First-principles data

Task: estimate the DFT (r2SCAN) result for a neutral Zr-on-Ti antisite in ZrTiN2 (R-3m) (28-atom cell).
Answer: mean outward displacement of first-shell atoms from the defect site 0.052 Å and largest atomic shift in the host crystal 0.053 Å

Task: estimate the DFT (PBEsol) result for a neutral Fe vacancy (next to 8 Fe and 4 Pt) in Fe6PtAu (P4/mmm) (32-atom cell).
Answer: mean outward displacement of first-shell atoms from the defect site -0.032 Å and largest atomic shift in the host crystal 0.034 Å

Task: estimate the PBE+D3(BJ) result for a neutral Zr vacancy defect (Vac_Zr) in trigonal ordered Zr0.5Ti0.5S2 (P-3m1) (supercell size: 24 atoms).
Answer: mean outward displacement of first-shell atoms from the defect site -0.041 Å and largest atomic shift in the host crystal 0.044 Å

Q: What does DFT (PBE) give for a neutral Ta vacancy (site 1 of 3) in ZrTa5C6 (P-3m1) (36-atom cell)?
A: The mean outward displacement of first-shell atoms from the defect site is 0.035 Å and the largest atomic shift in the host crystal is 0.087 Å.

Q: What does DFT (r2SCAN) give for a neutral Zr vacancy defect (Vac_Zr) in C15 W2Zr (supercell size: 24 atoms)?
A: The mean outward displacement of first-shell atoms from the defect site is -0.006 Å and the largest atomic shift in the host crystal is 0.014 Å.

Task: estimate the r2SCAN+D3(BJ) result for a neutral S vacancy defect (Vac_S) (site 1 of 3) in trigonal ordered MoS1.5Te0.5 (P3m1) (supercell size: 24 atoms).
Answer: mean outward displacement of first-shell atoms from the defect site -0.033 Å and largest atomic shift in the host crystal 0.043 Å

Task: estimate the DFT (r2SCAN) result for a neutral W vacancy defect (Vac_W) (site 1 of 2) in trigonal Mo2W2TaC5 (P3m1) (supercell size: 40 atoms).
Answer: mean outward displacement of first-shell atoms from the defect site 0.105 Å and largest atomic shift in the host crystal 0.129 Å

Task: estimate the DFT (PBE) result for a neutral Cs vacancy defect (Vac_Cs) (14-fold site) in tetragonal Na2Cs2TeS (P4mm) (supercell size: 24 atoms).
Answer: mean outward displacement of first-shell atoms from the defect site -0.046 Å and largest atomic shift in the host crystal 0.256 Å